Task: estimate the r2SCAN+U result for Ca₂Cu₆FeO₂₄Pt₇ (P-1).
Answer: mass density 9.00 g cm⁻³ and DOS at the Fermi level 0.277 per eV per atom

Q: What does DFT-r2SCAN give for a neutral niobium vacancy in lithium niobite (P-6m2) (Nb-rich)?
A: The ΔEf is 3.4 eV.

Task: estimate the DFT-HSE06 result for Al₂O₆W (P4₂/mnm).
Answer: calculated lowest direct bandgap 3.14 eV, calculated Eg (with SOC) 3.13 eV, mass density 6.43 g cm⁻³ and signed distance to the hull of all other phases (positive above) 42 meV/atom

Task: estimate the DFT-r2SCAN result for the (010) surface of Sr2HfTiO6 (Pc).
Answer: surface energy per unit area 1.2 J m-2